Computed values

otherwise H-covered Si(110), band of the symmetric Ge-H stretch of GeH3 bonded to Si (one mode per cell) at the reacting site before the step GeH3* → GeH* + H2(g) (at two bonded surface atoms (Si-GeH3 and Si-H)), 1.3 nm² cell / r²SCAN+rVV10 / harm. freq.: 2112 cm⁻¹ / ν$_{anh}$ (Morse estimate): 2034 cm⁻¹ / vibrational wavenumber in the harmonic approximation with hydrogen exchanged for deuterium: 1498 cm⁻¹